Calculations on the (10-10) surface of SnGe (P-3m1) (11.1 Å film, hydrogen-capped) with DFT (PBE) yield a work function of 4.30 eV.
With DFT-LDA, we obtain for the (010) surface of VWSi4 (Cmmm) (11.7 Å film) a work function of 4.49 eV.
With DFT (PBEsol), we obtain for PdCd₃ (111) (Pm-3m) (7.2 Å thin film) (remark: doubtful: the k-mesh, or the interpolation on it, may be too coarse) a work function of 4.42 eV.
Calculations on the (010) surface of ScGe (Cmcm) (10.0 Å film) with DFT (PBE) yield a work function of 2.78 eV.
Calculations on the (11-20) surface of Ni2Cu5 (R-3m) (6.3 Å film) with DFT (PBE) yield a work function of 4.48 eV.
With DFT (PBEsol), we obtain for FeB-type titanium monosilicide (100) (12.9 Å thin film) a work function of 2.98 eV.
Calculations on a (0001) surface slab of cobalt metal (Co) (~8 Å thick, outermost Co replaced by Ir) with DFT (PBEsol) yield a work function of 5.53 eV.
Calculations on Ga₂Ta₃ (100) (P4/mbm) (10.2 Å thin film) with optB88-vdW yield a work function of 4.21 eV.